DFT results

Li2W4O8I3Br7 [P-1] was studied in DFT (r2SCAN), where its net magnetic moment equals 0.00 μB per atom.
ordered Cs0.5K0.5I [P4/mmm] was studied in DFT (r2SCAN), where its net magnetic moment equals 0.00 μB per atom.
SbAs [Pnma] was studied in r2SCAN+rVV10, where its net magnetic moment equals 0.00 μB per atom.
Within hybrid DFT (HSE06), Hf2TiO3 [P-62m] is found to have a net magnetic moment of 0.00 μB per atom.
Within DFT-PBEsol, Th4C3 [Pm-3m] is found to have a net magnetic moment of 0.00 μB per atom.
Within DFT (r2SCAN), YTa2NbO6 [Ama2] is found to have a net magnetic moment of 0.00 μB per atom.
Within DFT (r2SCAN), Ca2TaN3 [Cmc21] is found to have a net magnetic moment of 0.00 μB per atom.
Within DFT-PBEsol, K2LiVO4 [P212121] is found to have a net magnetic moment of 0.00 μB per atom.
Zr2Nb7Pb [P4/mmm] was studied in DFT (r2SCAN), where its net magnetic moment equals 0.00 μB per atom.
Within r2SCAN+rVV10, SiP4SeCl2 [P21/c] is found to have a net magnetic moment of 0.00 μB per atom.
Within r2SCAN0, Tm2ZrO5 [C2/m] (remark: 4f moments left out) is found to have a net magnetic moment of 0.00 μB per atom.
Within DFT (r2SCAN), t-Fe3B [I-4] is found to have a net magnetic moment of 1.82 μB per atom.
RaSn3 [P63/mmc] was studied in DFT (r2SCAN), where its net magnetic moment equals 0.00 μB per atom.
Ge7Te8 [Fm-3m] was studied in DFT (r2SCAN), where its net magnetic moment equals 0.00 μB per atom.
Within hybrid DFT (HSE06), SnSe [P63mc] is found to have a net magnetic moment of 0.00 μB per atom.
Zn5GeAs2S4 [P-4m2] was studied in DFT (r2SCAN), where its net magnetic moment equals 0.00 μB per atom.
CsInGe2Br6 [R3] was studied in r2SCAN+rVV10, where its net magnetic moment equals 0.00 μB per atom.
Bi4Ta6Nb12O13 [P4/mmm] was studied in DFT-PBEsol, where its net magnetic moment equals 0.00 μB per atom.
ZnGa3 [P42/mnm] was studied in DFT (r2SCAN), where its net magnetic moment equals 0.00 μB per atom.
Within DFT (r2SCAN), Cu3NbTe2S2 [Cmm2] is found to have a net magnetic moment of 0.00 μB per atom.
Within hybrid DFT (HSE06), Zn2Be3Si5N10 [Pna21] is found to have a net magnetic moment of 0.00 μB per atom.
Within DFT (r2SCAN), Mg2ZnS3 [Cmc21] is found to have a net magnetic moment of 0.00 μB per atom.
Within DFT (r2SCAN), Cs2Sr2SbAsO6 [P-3] is found to have a net magnetic moment of 0.00 μB per atom.
BaZnGe3 [I4mm] was studied in DFT (r2SCAN), where its net magnetic moment equals 0.00 μB per atom.